When CdHg$_{4}$Se$_{5}$ [I$\bar{4}$m2] is calculated with r2SCAN+rVV10, the enthalpy of formation is -0.3 eV atom⁻¹. When scheelite-type ZnCaF$_{4}$ is calculated with vdW-DF3-opt2, the enthalpy of formation is -3.3 eV atom⁻¹. When Sn$_{2}$SbPS$_{6}$ [Cmc2$_{1}$] is calculated with r2SCAN+rVV10, the enthalpy of formation is -0.3 eV atom⁻¹. We ran r2SCAN meta-GGA on Zr2TlC [P63/mmc] and found that its enthalpy of formation is -0.8 eV atom⁻¹.